{"formula": "the gas-phase ligand exchange WF6 + TiCl4 → WClF5 + TiCl3F", "xc": "ωB97X-D3(BJ)", "molar reaction entropy ΔrS at T = 298 K and p = 1 bar [J/(mol K)]": 26.5, "vibrational zero-point term in ΔrH [kJ mol⁻¹]": -0.4}
{"formula": "gas-phase oxidative addition Ir(C2H4)Cp + CH3OH → IrH(C2H4)(CH3O)Cp", "xc": "ωB97X-D3(BJ)", "molar reaction entropy ΔrS at T = 298 K and p = 1 bar [J/(mol K)]": -176.2, "vibrational zero-point term in ΔrH [kJ mol⁻¹]": 5.2}
{"formula": "gas-phase reaction WF6 + Si(CH3)(OSiH3)3 → W(CH3)F5 + SiF(OSiH3)3", "case": "second reactant: a molecular model of a methyl; surface modeled: a low-k organosilicate", "xc": "ωB97X-D3(BJ)", "molar reaction entropy ΔrS at T = 298 K and p = 1 bar [J/(mol K)]": 35.4, "vibrational zero-point term in ΔrH [kJ mol⁻¹]": -1.3}
{"formula": "gas-phase abstraction reaction of PtCl2(CO)2 with SiH3 to give PtCl(CO)2 and SiH3Cl", "xc": "ωB97X-D3(BJ)", "molar reaction entropy ΔrS at T = 298 K and p = 1 bar [J/(mol K)]": 25.5, "vibrational zero-point term in ΔrH [kJ mol⁻¹]": 4.7}
{"formula": "SnCl4 + N2H4 → Sn(NH2NH)Cl3 + HCl (gas-phase protonolysis)", "xc": "ωB97X-D3(BJ)", "molar reaction entropy ΔrS at T = 298 K and p = 1 bar [J/(mol K)]": 6.3, "vibrational zero-point term in ΔrH [kJ mol⁻¹]": -13.0}
{"formula": "homogeneous gas-phase silylation step MoF6 + SiHCl3 → Mo(SiCl3)F5 + HF", "xc": "ωB97X-D3(BJ)", "molar reaction entropy ΔrS at T = 298 K and p = 1 bar [J/(mol K)]": -5.0, "vibrational zero-point term in ΔrH [kJ mol⁻¹]": -2.0}
{"formula": "homogeneous gas-phase silylation step MoO2F2 + SiH2Cl2 → MoO2(SiHCl2)F + HF", "xc": "ωB97X-D3(BJ)", "remark": "a species has a lower, rearranged form", "molar reaction entropy ΔrS at T = 298 K and p = 1 bar [J/(mol K)]": -8.4, "vibrational zero-point term in ΔrH [kJ mol⁻¹]": -2.6}
{"formula": "gas-phase reaction HfCl4 + Si(OCH3)(OSiH3)3 → Hf(OSi(OSiH3)3)Cl3 + CH3Cl", "case": "second reactant: a molecular model of a methoxy group; surface modeled: silica", "xc": "ωB97X-D3(BJ)", "molar reaction entropy ΔrS at T = 298 K and p = 1 bar [J/(mol K)]": -34.6, "vibrational zero-point term in ΔrH [kJ mol⁻¹]": -1.4}